amorphous Si18Se53.3S28.7 by a learned potential -> density 2.932 g/cm³, atomic number density ρ0 31.34 atoms/nm³, mean coordination number ⟨r⟩ 2.363
amorphous Si53Al19Y18Zr10 oxynitride with 30% N by r²SCAN with HSE06's shift (remark: a learned potential made the glass) -> computed Eg (Tauc) 4.07 eV, refractive index (633 nm) 1.902
amorphous Hf52Al48 oxynitride with 50% N by r²SCAN+rVV10 (remark: a learned potential made the glass) -> density 7.277 g/cm³, elastic modulus 165 GPa, mean cationic coordination number ⟨CN⟩ 5.06, bond length (mean) 2.020 Å, energy of formation ΔEf -2.46 eV/atom
non-crystalline Zn0.52Si0.28W0.2O1.68 by r2SCAN (remark: a learned potential made the glass) -> low-frequency dielectric constant 9.26